Crystal & Symmetry & Functional & Remark & Energy of mixing from HfZrO4 and TiZrO4 in the I-4m2 structure [meV/atom] \\
\hline
HfTiZr$_{2}$O$_{8}$ & C222 & DFT (PBEsol) & doubtful: the cell and its end members may not have kept one structure & 3.390 \\